Simulation summary

amorphous SiO2 with 4.1 OH per nm², reaction O-H* + CCTBA → O-Co2(CO)6(C6H10·H)* (CCTBA = dicobalt hexacarbonyl tert-butylacetylene) at a full inhibitor layer of (dimethylamino)trimethylsilane (bound by SiMe3(NMe2) + H* → SiC3H9* + C2H7N; 2.8 per nm²), less one molecule per cell,, 1.45 nm² cell, gas at 10 Pa
functional: transition-state theory on HSE06-D3(BJ)//r2SCAN+rVV10
remark: not checked against measurements; its electronic state is in doubt; no saddle was found; one patch of a glass that a learned potential made; the product can fall back, so it assumes a further step that takes 1 s; the products lie above the transition state; the slab has a lower form; with estimated vibrations
log10(net TOF / s⁻¹) at 150 °C, without competing reactions: -28.8
log10(net TOF / s⁻¹) at 250 °C, without competing reactions: -26.4
log10(net TOF / s⁻¹) at 350 °C, without competing reactions: -24.8

HfO₂(-111) (monoclinic, chlorinated, terminal Cl 2.3/nm², bridging Cl 6.9/nm²), reaction Cl* + RuO4 → RuO4Cl* (bound by one of its O in the place of that Cl), 1.31 nm² cell, gas at 10 Pa
functional: transition-state theory on ωB97M-V//r2SCAN+rVV10
remark: r2SCAN+rVV10 missed its lab check on sticking probabilities; includes the strain of a crowded layer; its electronic state is in doubt; the product can fall back, so it assumes a further step that takes 1 s
log10(net TOF / s⁻¹) at 150 °C, without competing reactions: -22.9
log10(net TOF / s⁻¹) at 250 °C, without competing reactions: -20.9
log10(net TOF / s⁻¹) at 350 °C, without competing reactions: -19.5
log10(net TOF / s⁻¹) at 450 °C, without competing reactions: -18.4

amorphous WO₃, OH coverage 4.1 nm⁻² (native WOx model), reaction O-H* + MoCl5 → O-MoCl4* + HCl at a full inhibitor layer of trimethoxy(propyl)silane (bound by Si(nPr)(OMe)3 + H* → SiC5H13O2* + CH4O; 2.0 per nm²), less one molecule per cell,, 1.46 nm² cell
functional: r2SCAN+rVV10
remark: not checked against measurements; from a constrained structure, not a true saddle; one patch of a glass that a learned potential made
apparent activation energy relative to the separated reactants: 0.05 eV
reaction barrier from the adsorbed state: 0.99 eV
inhibitor-induced shift in transition-state energy (inhibited minus uninhibited surface, each at its best site): 0.25 eV

bare Mo(110) versus hydroxylated rutile SnO2(110), with 4.7 terminal OH and 4.7 bridging OH per nm², initial uptake of MoF6 with no inhibitor, precursor at 10 Pa
functional: transition-state theory on rev-vdW-DF2//r2SCAN+rVV10 (no better than guessing on published processes)
remark: this method missed its lab check on sticking probabilities; first steps on ideal surfaces, not a film's selectivity; this approach missed its lab check on selectivity; uptake on Mo(110) may be too high
decadic logarithm of the uptake rate ratio r(Mo(110))/r(SnO₂) at 250 °C: 3.8
decadic logarithm of the uptake rate ratio r(Mo(110))/r(SnO₂) at 400 °C: 4.0
decadic logarithm of the uptake rate ratio r(Mo(110))/r(SnO₂) at 550 °C: 4.1

amorphous Al₂O₃ with 7.2 OH/nm², reaction MoCl5 → MoCl4* + Cl* at a full inhibitor layer of benzoic acid (bound by PhCOOH + OH* → C7H5O2* + H2O; 4.5 per nm²), less one molecule per cell,, 1.11 nm² cell, gas at 10 Pa
functional: transition-state theory on HSE06-D3(BJ)//r2SCAN+rVV10
remark: not checked against measurements; a product has no bond to the surface, and might desorb; a surface atom is drawn up, over an unknown barrier; from a constrained structure, not a true saddle; one patch of a glass that a learned potential made; the product can fall back, so it assumes a further step that takes 1 s; the slab has a lower form; with estimated vibrations
log10(net TOF / s⁻¹) at 250 °C, without competing reactions: -7.7
log10(net TOF / s⁻¹) at 400 °C, without competing reactions: -6.6
log10(net TOF / s⁻¹) at 550 °C, without competing reactions: -7.3

bare Cu(111), bis(2,4-dimethylpentadienyl)ruthenium adsorbed on a full inhibitor layer of aniline (bound by aniline → C6H6N* + ½ H2; 5.4 per nm²), less one molecule per cell,, 1.48 nm² cell
functional: r2SCAN+rVV10
remark: not checked against measurements
molecular adsorption energy (negative if bound): -0.58 eV

bare Ru(0001), reaction Hf(MeCp)2Me2 → C14H19Hf* + H* (by C-H scission; Hf(MeCp)2Me2 = dimethylbis(methylcyclopentadienyl)hafnium), 1.57 nm² cell
functional: RPBE//r2SCAN+rVV10
remark: r2SCAN+rVV10 missed its lab check on barriers; a higher saddle may lie on the way; a lower path may exist; the adsorbed molecule has a nearly broken bond
reaction barrier from the adsorbed state: 0.54 eV

hydroxylated m-ZrO₂(-111) with 4.5 bridging OH/nm², reaction [C5H7O2]* + Zr(NMe2)4 → NMe2* + [C5H7O2]Zr(NMe2)3* (Zr(NMe2)4 = tetrakis(dimethylamido)zirconium) at a full inhibitor layer of acetylacetone (enol) (bound by Hacac + OH* → C5H7O2* + H2O; 3.0 per nm²), 1.33 nm² cell, gas at 10 Pa
functional: transition-state theory on r2SCAN+rVV10
remark: not checked against measurements; a higher saddle may lie on the way; an unconfirmed saddle; other bonds change too; the product can fall back, so it assumes a further step that takes 1 s; with estimated vibrations
log10(net TOF / s⁻¹) at 150 °C, without competing reactions: -41.1
log10(net TOF / s⁻¹) at 250 °C, without competing reactions: -37.3
log10(net TOF / s⁻¹) at 350 °C, without competing reactions: -34.7

pristine TiN(100), reaction Y(MeCp)3 → Y(MeCp)2* + MeCp* (Y(MeCp)3 = tris(methylcyclopentadienyl)yttrium), 1.16 nm² cell
functional: r2SCAN+rVV10
remark: crowded by its periodic images
Bader charge on the reacting Y atom in the transition state: 1.87 e

bare cubic TaN(100), distorted, reaction [C2H3O2]* + MoO2Cl2 → Cl* + [C2H3O2]MoO2Cl* at a full inhibitor layer of acetic acid (bound by AcOH → C2H3O2* + ½ H2; 5.2 per nm²), 1.54 nm² cell
functional: optB88-vdW//r2SCAN+rVV10
remark: not checked against measurements; an unconfirmed saddle; the adsorbed precursor is ionized, so this holds only at about one per cell; the ideal slab's distortion is peculiar to this cell
reaction barrier from the adsorbed state: 1.06 eV

clean W(110), reaction [C3H2N2]H* + Hf(NMe2)4 → [C3H2N2]Hf(NMe2)3* + HNMe2 (Hf(NMe2)4 = tetrakis(dimethylamido)hafnium) at a full inhibitor layer of imidazole (bound by imidazole → C3H3N2* + ½ H2; 6.1 per nm²), less one molecule per cell,, 1.48 nm² cell, gas at 10 Pa
functional: transition-state theory on r2SCAN+rVV10
remark: not checked against measurements; with estimated vibrations
Arrhenius Ea of the reaction from the adsorbed state at 250 °C: 1.16 eV
log10 of the first-order pre-exponential factor for reaction of the adsorbed species in s⁻¹ at 250 °C: 8.5
log10(k/s⁻¹) from the adsorbed state at 250 °C: -2.6
common logarithm of the rate coefficient for the reverse process (per second) at 250 °C: 8.6
log10 of the reactive uptake coefficient at 250 °C: -11.2

amorphous MoO3 with 4.1 OH per nm² (a model of molybdenum's native oxide), tricarbonyl(trimethylenemethane)ruthenium adsorbed on a full inhibitor layer of bis(dimethylamino)dimethylsilane (bound by SiMe2(NMe2)2 + H* → SiC4H12N* + C2H7N; 2.0 per nm²), less one molecule per cell,, 1.46 nm² cell
functional: transition-state theory on optB88-vdW//r2SCAN+rVV10
remark: not checked against measurements; one patch of a glass that a learned potential made; the reference layer relaxed to a lower form; with estimated vibrations
Arrhenius activation energy Ea,des for desorption of the intact molecule, T = 250 °C: 1.04 eV
log10 of the first-order rate constant for molecular desorption in s⁻¹ at 150 °C: 5.2
log10 of the first-order rate constant for molecular desorption in s⁻¹ at 250 °C: 7.6
log10 of the first-order rate constant for molecular desorption in s⁻¹ at 350 °C: 9.1

clean Co(0001), reaction Ru(EtCp)2 → C14H17Ru* + H* (by C-H scission; Ru(EtCp)2 = bis(ethylcyclopentadienyl)ruthenium) at a full inhibitor layer of acetic acid (bound by AcOH → C2H3O2* + ½ H2; 6.8 per nm²), less one molecule per cell,, 1.47 nm² cell
functional: optB88-vdW//r2SCAN+rVV10
remark: not checked against measurements
reaction barrier from the adsorbed state: 1.28 eV

Si(100)-(2×1) with one Si–NH₂ and one Si–H per dimer and all Si–NH₂ sites along the same edge of the row, reaction N-H* + HfCp(NMe2)3 → N-Hf(C5H5)(NMe2)2* + HNMe2 (HfCp(NMe2)3 = (cyclopentadienyl)tris(dimethylamido)hafnium), 1.18 nm² cell
functional: ωB97M-V//r2SCAN+rVV10
remark: r2SCAN+rVV10 missed its lab check on barriers
reaction barrier from the adsorbed state: 0.60 eV
apparent activation energy relative to the separated reactants: -0.27 eV

Si0.5Ge0.5(100)-(2×1), with one Cl on each dimer atom, reaction Cl* + Si3H8 → SiH3* + SiH2(SiH3)Cl, 1.22 nm² cell, gas at 10 Pa
functional: transition-state theory on rev-vdW-DF2//r2SCAN+rVV10
remark: this method missed its lab check on sticking probabilities; a lower path may exist; one random arrangement of the alloy; with estimated vibrations
log10(k/s⁻¹) from the adsorbed state at 250 °C: -5.6

bare Mo(110), MoCl5 adsorbed on a full inhibitor layer of pinacolborane (bound by HBpin → BC6H12O2* + ½ H2; 2.6 per nm²), 1.54 nm² cell, gas at 10 Pa
functional: transition-state theory on rev-vdW-DF2//r2SCAN+rVV10
remark: not checked against measurements; each molecule is taken to wait as the bound ion; the adsorbed precursor is ionized, so this holds only at about one per cell; with estimated vibrations
log10(equilibrium coverage) of the molecularly adsorbed species at 400 °C, as a fraction of sites and with reactions neglected: -0.3